DFT results

## pristine palladium (111) substrate, Si atom (in C6H14NSi; bonded to N, and to 3 Pd of the surface) of reacted SiH3(NiPr2) (split into C6H14NSi (on Pd) and 3 × H (on Pd)), coverage = 0.95/nm2
PBEsol ΔSCF on r2SCAN+rVV10 geometries results
remark: not checked against measurements; other products may be lower
vacuum-referenced Si 2p3/2 BE shift (adsorbate-free substrate's work function added) from the gas-phase SiH3(NiPr2) value for Si with bonds to 3 H and N: -1.20 eV